Formula & Symmetry & System & Theory & Vacuum work function [eV] \\
\hline
tetragonal NbIr8 & I4/mmm & (110) surface plane, 11.6 Å film & r2SCAN+SOC & 5.28 \\
tetragonal MnAgZn & P4/nmm & (110) surface plane, 5.9 Å film & DFT-r2SCAN & 4.54 \\
hexagonal MnRhAs & P6_3mc & (11-20) surface plane, 6.0 Å film & DFT-HSE06 & 4.62 \\
rhombohedral NiAgCu2 & R3m & (11-20) surface plane, 5.2 Å film & DFT-PBEsol & 4.47 \\
SrGa5 & P6/mmm & (10-10) surface, 11.8 Å film & DFT-PBEsol & 4.14 \\
trigonal Mg6Pd2Zn & P-3m1 & (11-20) surface plane, 6.9 Å film & DFT-r2SCAN & 3.91 \\
CoNi2 & - & slab model of the (001) surface, about 10 Å thick, with Ru for the outermost Ni & DFT-PBEsol & 5.16 \\
tetragonal ScZn2Ga2 & I4/mmm & (100) surface plane, 5.9 Å film & HISS & 4.46 \\